detailed balance with unit sticking on optB88-vdW//rev-vdW-DF2 predicts that adsorbed CH3CHCH2 on Ru(10-15) (remark: the same calculation in rev-vdW-DF2 missed its lab check on binding energies) has a base-10 logarithm of the desorption rate constant in s⁻¹ at 200 °C of -1.5, a base-10 logarithm of the desorption rate constant in s⁻¹ at 300 °C of 1.7 and a base-10 logarithm of the desorption rate constant in s⁻¹ at 400 °C of 3.9. detailed balance with unit sticking on optB88-vdW//rev-vdW-DF2 predicts that adsorbed MoOI on Mo(110) (remark: the same calculation in rev-vdW-DF2 missed its lab check on binding energies) has a base-10 logarithm of the desorption rate constant in s⁻¹ at 200 °C of -48.8, a base-10 logarithm of the desorption rate constant in s⁻¹ at 300 °C of -37.0 and a base-10 logarithm of the desorption rate constant in s⁻¹ at 400 °C of -28.8.